Simulation summary

3C-SiC, Al dopant on a C site, defect charge +3, 2S = 2, off-center Al (vacancy-interstitial-like geometry), phonon-carrier scattering not included
functional: r2SCAN + T-matrix and Boltzmann transport
remark: this method missed its lab check on dopants that give free carriers; the defect's scattering is probably a little low; leaves out scattering by the defect's spin or reorientation; may not be converged in the phonon mesh; rough, as it's largely extrapolated to long waves
lattice thermal conductivity at 300 K (1e21 defects/cm³): 65.2 W/(m K)

corundum-type Ga2O3, H interstitial defect, direction-averaged, defect charge +1, carrier-phonon scattering not included
functional: PBEsol (partly with r2SCAN force constants) + T-matrix and Boltzmann transport
remark: the same calculation in r2SCAN missed its lab check on dopants that give free carriers; the defect's scattering is probably a little low
lattice thermal conductivity at 300 K (1e17 defects/cm³): 15.3 W/(m K)
lattice thermal conductivity at 300 K (1e18 defects/cm³): 15.2 W/(m K)
lattice thermal conductivity at 300 K (1e19 defects/cm³): 15.2 W/(m K)
lattice thermal conductivity at 300 K (1e20 defects/cm³): 14.4 W/(m K)
lattice thermal conductivity at 300 K (1e21 defects/cm³): 10.6 W/(m K)

zinc-blende BAs, Fe dopant on a B site, 1 × 10²⁰ cm⁻³ neutral defects, each with 1 unpaired spin
functional: PBEsol (partly with r2SCAN force constants) + T-matrix and Boltzmann transport
remark: the same calculation in r2SCAN missed its lab check; leaves out scattering by the defect's spin or reorientation; rough, as its spin state depends on the k-points
lattice thermal conductivity at 300 K (with only the defect's mass change): 323 W/(m K)
lattice thermal conductivity at 300 K (with only the defect's force-constant change): 90.3 W/(m K)

zinc-blende Ge0.5Si0.5, Ca dopant on a Si site, ordered configuration, neutral defect, Ca displaced from the lattice site on relaxation
functional: PBEsol (partly with r2SCAN force constants) + T-matrix and Boltzmann transport
remark: the same calculation in r2SCAN missed its lab check; rough, as it's largely extrapolated to long waves; rough, as its electronic state depends on the k-points; the real, disordered material conducts heat much less well; rough, as an atom is too loosely held to be harmonic; rough, as it relaxed to another structure than r2SCAN's; that move may be an artifact of one k-point; rough, as its distortion may be an artifact of one k-point; sensitive to a small gap between the defect's levels
lattice thermal conductivity at 300 K (1e21 defects/cm³): 5.59 W/(m K)

diamond cubic Si [No. 227], I substitutional, q = +1, without phonon-carrier scattering
functional: PBEsol (partly with r2SCAN force constants) + T-matrix and Boltzmann transport
remark: the same calculation in r2SCAN missed its lab check on dopants that give free carriers; rough, as it's largely extrapolated to long waves; rough, as its electronic state depends on the k-points
lattice thermal conductivity at 300 K (1e21 defects/cm³): 15.2 W/(m K)

C [Fd-3m], Bi on C's site, charge +1, no free-carrier scattering
functional: HSE06 (partly with r2SCAN force constants) + T-matrix and Boltzmann transport
remark: the same calculation in r2SCAN missed its lab check on dopants that give free carriers; from a small supercell, whose images affect the defect strongly
lattice thermal conductivity at 300 K (1e17 defects/cm³): 2570 W/(m K)
lattice thermal conductivity at 300 K (1e18 defects/cm³): 2330 W/(m K)
lattice thermal conductivity at 300 K (1e19 defects/cm³): 1500 W/(m K)
lattice thermal conductivity at 300 K (1e20 defects/cm³): 439 W/(m K)

wurtzite AlN, As dopant on an Al site, +2 charge state, 1 × 10²⁰ defects per cm³, excluding scattering by free carriers, isotropic average
functional: HSE06 (partly with r2SCAN force constants) + T-matrix and Boltzmann transport
remark: the same calculation in r2SCAN missed its lab check on dopants that give free carriers; the defect's scattering is probably a little low
lattice thermal conductivity at 300 K (free paths limited by boundaries to 20 nm): 29.3 W/(m K)
lattice thermal conductivity at 300 K (free paths limited by boundaries to 100 nm): 62.6 W/(m K)
lattice thermal conductivity at 300 K (free paths limited by boundaries to 1000 nm): 111 W/(m K)

diamond-cubic Ge [Fd-3m], O on Ge's site, charge -2, O relaxed off the site, like an interstitial beside a vacancy, no free-carrier scattering
functional: PBEsol (partly with r2SCAN force constants) + T-matrix and Boltzmann transport
remark: the same calculation in r2SCAN missed its lab check on dopants that give free carriers; rough, as its electronic state depends on the k-points; the host's gap nearly or wholly closes in this functional; rough, as it relaxed to another structure than r2SCAN's; that move may be an artifact of one k-point; rough, as its distortion may be an artifact of one k-point
lattice thermal conductivity at 300 K (1e17 defects/cm³): 49.6 W/(m K)
lattice thermal conductivity at 300 K (1e18 defects/cm³): 47.4 W/(m K)
lattice thermal conductivity at 300 K (1e19 defects/cm³): 36.6 W/(m K)
lattice thermal conductivity at 300 K (1e20 defects/cm³): 17.4 W/(m K)

rock-salt MgO, Sr dopant on a Mg site, uncharged
functional: PBEsol (partly with r2SCAN force constants) + T-matrix and Boltzmann transport
remark: the same calculation in r2SCAN missed its lab check
lattice thermal conductivity at 300 K (1e17 defects/cm³): 54.2 W/(m K)
lattice thermal conductivity at 300 K (1e18 defects/cm³): 53.9 W/(m K)
lattice thermal conductivity at 300 K (1e19 defects/cm³): 51.3 W/(m K)
lattice thermal conductivity at 300 K (1e20 defects/cm³): 39.3 W/(m K)
lattice thermal conductivity at 300 K (1e21 defects/cm³): 18.7 W/(m K)

beta-Si3N4 [No. 176], O dopant on a N site, site: N 2c (3-fold axis), charge state: +1, 1E20 defects/cc, w/o free-carrier scattering, directional avg.
functional: r2SCAN + T-matrix and Boltzmann transport
remark: this method missed its lab check on dopants that give free carriers; the defect's scattering is probably a little low; this method makes the pure crystal's conductivity far too high
lattice thermal conductivity at 300 K (free paths limited by boundaries to 20 nm): 23.5 W/(m K)
lattice thermal conductivity at 300 K (free paths limited by boundaries to 100 nm): 60.1 W/(m K)
lattice thermal conductivity at 300 K (free paths limited by boundaries to 1000 nm): 128 W/(m K)

rhombohedral ZnInGaO4 [No. 160], Li dopant on an In site, modeled as ordered, 1 x 10^20 defects per cm^3 of charge -2, ignoring phonon scattering by free carriers, mean over all directions
functional: PBEsol (partly with r2SCAN force constants) + T-matrix and Boltzmann transport
remark: the same calculation in r2SCAN missed its lab check on dopants that give free carriers; the real, disordered material conducts heat much less well; rough, as an atom is too loosely held to be harmonic
lattice thermal conductivity at 300 K (with only the defect's mass change): 21.5 W/(m K)

α-Al2O3, Gd dopant on an Al site, charge state 0, orientational average
functional: r2SCAN + T-matrix and Boltzmann transport
remark: this method missed its lab check; may not be converged in the phonon mesh
lattice thermal conductivity at 300 K (1e17 defects/cm³): 39.5 W/(m K)
lattice thermal conductivity at 300 K (1e18 defects/cm³): 39.0 W/(m K)
lattice thermal conductivity at 300 K (1e19 defects/cm³): 36.2 W/(m K)
lattice thermal conductivity at 300 K (1e20 defects/cm³): 25.3 W/(m K)
lattice thermal conductivity at 300 K (1e21 defects/cm³): 10.1 W/(m K)

wurtzite ZnO [No. 186], Ti dopant on a Zn site, +2 charge state, 1 × 10²⁰ defects per cm³, excluding scattering by free carriers, isotropic average
functional: PBEsol (partly with r2SCAN force constants) + T-matrix and Boltzmann transport
remark: the same calculation in r2SCAN missed its lab check on dopants that give free carriers; the defect's scattering is probably a little low
lattice thermal conductivity at 300 K (free paths limited by boundaries to 20 nm): 8.74 W/(m K)
lattice thermal conductivity at 300 K (free paths limited by boundaries to 100 nm): 16.2 W/(m K)
lattice thermal conductivity at 300 K (free paths limited by boundaries to 1000 nm): 26.3 W/(m K)

c-BN, Sb dopant on a B site, defect charge +1, spin moment 1 μ_B, phonon-electron scattering not included
functional: HSE06 (partly with r2SCAN force constants) + T-matrix and Boltzmann transport
remark: the same calculation in r2SCAN missed its lab check on dopants that give free carriers; the defect's scattering is probably a little low; leaves out scattering by the defect's spin or reorientation; from a small supercell, whose images affect the defect strongly
lattice thermal conductivity at 300 K (1e17 defects/cm³): 897 W/(m K)
lattice thermal conductivity at 300 K (1e18 defects/cm³): 851 W/(m K)
lattice thermal conductivity at 300 K (1e19 defects/cm³): 664 W/(m K)
lattice thermal conductivity at 300 K (1e20 defects/cm³): 282 W/(m K)
lattice thermal conductivity at 300 K (1e21 defects/cm³): 70.9 W/(m K)

cubic InP [No. 216], Si interstitial defect, defect charge +2, concentration 1e20 cm⁻³, carrier-phonon scattering not included
functional: PBEsol (partly with r2SCAN force constants) + T-matrix and Boltzmann transport
remark: the same calculation in r2SCAN missed its lab check on dopants that give free carriers; the defect's scattering is probably a little low
lattice thermal conductivity at 300 K (with only the defect's force-constant change, as if it had no mass): 22.7 W/(m K)

rutile SnO2 [No. 136], Li dopant on a Sn site, -3 charge state, 1 × 10²⁰ defects per cm³, excluding scattering by free carriers, isotropic average
functional: r2SCAN + T-matrix and Boltzmann transport
remark: this method missed its lab check on dopants that give free carriers
lattice thermal conductivity at 300 K (with only the defect's mass change): 39.7 W/(m K)